Computed values

ErPm₃ (space group P6₃/mmc); r²SCAN, at 300 K with vibrations; mean atomic volume at T = 300 K (r²SCAN, lattice vibrations included) 34.56 Å^3/atom